Simulation summary

We ran MACE-MPA-0 (machine-learned potential) on ThCr2Si2-type SrCo2Si2 (-0.5% equibiaxial strain in (001)) and found that its lowest zone-center optical phonon frequency (negative if imaginary) is 143.9 1/cm.